Calculated properties

crystal & space group & system & expt. & theory & remark & result \\
\hline
rhombohedral TlZrSc$_{2}$P$_{2}$S$_{2}$ & R$\bar{3}$m, rhombohedral & - & - & r²SCAN & - & formation energy -1.6 eV/atom \\
monoclinic Zr$_{4}$BN & C2/m, monoclinic & (20$\bar{1}$) facet & - & r²SCAN & - & surface energy 1.9 J/m2 \\
TlAlTeO6 & P321 & (03-32) surface & - & r²SCAN & - & surface energy 1.2 J/m2 \\
triclinic UY$_{7}$Tl$_{4}$Cl$_{28}$ & P1, triclinic & - & - & r²SCAN+rVV10 & - & bulk modulus 23 GPa \\
orthorhombic Cu$_{3}$PSe$_{3}$S & Pmn2$_{1}$, orthorhombic & - & - & the study of doping limits (r²SCAN, against HSE06's band edges) & - & p-type doping limit above the valence-band top -0.96 eV; n-type doping limit below the conduction-band bottom 0.69 eV \\
CsAgTe & R-3 & (4-3-11) surface & - & r²SCAN+rVV10 & perhaps lowered by a distortion & surface energy 0.3 J/m2 \\
monoclinic Sc$_{10}$K$_{3}$S$_{15}$ & C2/m, monoclinic & (001) facet & - & r²SCAN & - & surface energy 0.3 J/m2 \\
Sc2NiAl4Ge2 & I4/mmm & - & - & r²SCAN & - & volume 17 Å³/atom \\
tetragonal CuAgI$_{2}$ & I$\bar{4}$2d, tetragonal & (100) facet & - & r²SCAN+rVV10 & - & surface energy 0.2 J/m2 \\
Ba3BiBO3 & P63/mmc & interstitial H & - & the study of a defect (r²SCAN, against HSE06's band edges) & - & defect's formation energy in mid-gap, under the growth that favours it 1.27 eV \\
Ge31As12 & R32 & - & - & HSE & - & calculated least direct gap 1.57 eV; calculated band gap with spin-orbit coupling 1.57 eV \\
tetragonal Au$_{3}$Co$_{2}$Ta$_{3}$ & P4/mmm, tetragonal & (001) facet & - & r²SCAN & on the first side of (001), next to Au & barrier to splitting gaseous H2O in r2SCAN 1.22 eV; barrier to splitting adsorbed H2O in r2SCAN 1.46 eV; transition-state energy for splitting H2O in r2SCAN 1.22 eV; energy of H2O's fragments side by side in r2SCAN 0.63 eV \\
tetragonal W$_{4}$LaB$_{4}$ & P4$_{2}$/n, tetragonal & (100) facet & - & r²SCAN & perhaps lowered by a distortion & surface energy 2.4 J/m2 \\
rhombohedral La$_{4}$N$_{2}$F & R$\bar{3}$m, rhombohedral & - & - & GGA-PBEsol & - & density 6.80 g/cm³; energy above competing phases 22 meV/atom; states at Fermi level 0.65 per eV per atom \\
La6SiTe7 & R3 & - & - & r²SCAN+rVV10 & - & density 6.57 g/cm³; cohesive energy 5.16 eV/atom \\
Ba4LaBiSe4 & I4/m & - & - & r²SCAN & - & formation energy -2.1 eV/atom \\
triclinic Cu$_{7}$KS$_{4}$ & P1, triclinic & - & - & r²SCAN & - & volume 16 Å³/atom \\
trigonal La$_{2}$TeS$_{2}$ & P$\bar{3}$m1, trigonal & - & - & r²SCAN+rVV10 & - & formation energy -2.3 eV/atom \\
rhombohedral Pt$_{10}$Co$_{8}$Mn$_{2}$B & R$\bar{3}$m, rhombohedral & (10$\bar{1}$4) facet & - & r²SCAN & - & surface energy 1.7 J/m2 \\
GdMg11Si12O36 & Pmm2 & - & - & r²SCAN0 & - & calculated band gap 2.5 eV \\
monoclinic Al$_{2}$Mg$_{3}$N$_{4}$ & C2/c, monoclinic & - & - & HSE & - & calculated band gap 4.1 eV \\
orthorhombic CmC$_{2}$ & Cmcm, orthorhombic & - & - & r²SCAN & - & formation energy -0.2 eV/atom \\
monoclinic Hf$_{2}$MgSrS$_{6}$ & C2/m, monoclinic & - & - & r²SCAN & - & formation energy -1.9 eV/atom \\
rhombohedral Y$_{2}$Te$_{2}$Se & R$\bar{3}$m, rhombohedral & - & - & the study of doping limits (r²SCAN+rVV10, against HSE06's band edges) & - & p-type doping limit above the valence-band top 0.44 eV; n-type doping limit below the conduction-band bottom -0.74 eV \\
orthorhombic NiHf$_{2}$Si$_{4}$SbTe & Cmmm, orthorhombic & - & - & r²SCAN & - & shear modulus 74 GPa; Young's modulus 180 GPa \\
hexagonal CuSiO$_{3}$ & P$\bar{6}$2m, hexagonal & - & - & r²SCAN+U+rVV10 & - & bulk modulus 77 GPa \\
linzhiite (FeSi$_{2}$) & - & - & density = 5.05 g/cm³ (ferdisilicite, tetragonal, X-ray density) & r²SCAN & - & density 5.06 g/cm³; cohesive energy 4.88 eV/atom; states at Fermi level 0.301 per eV per atom \\
orthorhombic Dy$_{2}$CuGa$_{2}$O$_{7}$ (101) surface & Pnnm & on: cation & - & r²SCAN & - & adsorption energy of H2O on a metal or metalloid ion -1.19 eV; adsorption energy of NH3 on a metal or metalloid ion -1.08 eV \\
WMoPt4 & Pmmm & (010) surface & - & r²SCAN & - & surface energy 2.5 J/m2 \\
monoclinic ThSb$_{3}$N & P2$_{1}$/m, monoclinic & - & - & r²SCAN+rVV10 & - & mean surface energy of the equilibrium shape 0.62 J/m²; share of the equilibrium shape on its main form of face 25 %; flatness of the equilibrium shape 1.56; elongation of the equilibrium shape 1.03; sphericity of the equilibrium shape 0.88; formation energy of a 5 nm particle -0.720 eV per atom \\
tetragonal AlCd$_{2}$KO$_{4}$ & I$\bar{4}$2m, tetragonal & - & - & r²SCAN & - & calculated band gap 1.8 eV \\
cubic Pd$_{2}$Y$_{2}$O$_{7}$ & Fd$\bar{3}$m, cubic & (331) facet & - & r²SCAN+rVV10 & may be polar & surface energy 2.0 J/m2 \\